α-cristobalite SiO$_{2}$(101) (4.9 single silanols per nm²) with adsorbed SnI$_{4}$, molecularly adsorbed at 0.61 per nm²; r2SCAN+rVV10 (remark: this method missed its lab check); adsorption energy (negative if bound) -0.70 eV